Simulation summary

[PET-MAD-S 1.6+D3(BJ) (machine-learned potential)] rock-salt cadmium sulfide, [110] axis strained uniaxially by +1%: strain energy = 0.573 meV/atom, stress along the uniaxial loading direction (positive for tension) = 0.944 GPa